Simulation summary

We ran r²SCAN on r²SCAN+rVV10 geometries on a C atom (in C6H17N3Sn; bonded to 3 H and N; one of 5 alike) of the adsorbed product of the step O-Sn(NMe2)3* + H → O-Sn(NMe2)2(NMeCH2)* + H2 (earlier: Sn(NMe2)4 binds at O-H and loses NMe2 as HNMe2) on α-cristobalite SiO2(101) surface with 4.9 single silanol groups per nm² (surface coverage 0.61 nm⁻²) (remark: the product may have lower forms) and found that its Bader charge of C (ground state) is 0.33 e, its Bader charge of C (with the core hole, counting its charge) is -0.79 e, its adsorbate's gain of Bader electrons with the core hole (which overstates the charge transfer) is 0.08 and its range of the initial-state C 1s shifts over the like atoms (highest less lowest) is 0.38 eV. When a C atom (bonded to 2 H and 2 C; one of 2 alike) of intact adsorbed (benzene)(1,3-cyclohexadiene)ruthenium on bare (110)-oriented molybdenum surface (surface coverage 0.89 nm⁻²) is calculated with r²SCAN on r²SCAN+rVV10 geometries (remark: partly dissociated, with a bond stretched by over 18%; the hole is probably overscreened in this small cell; a charge-transfer final state, so the main line may lie higher), the Bader charge of C (with the core hole, counting its charge) is -1.04 e and the adsorbate's gain of Bader electrons with the core hole (which overstates the charge transfer) is 0.75.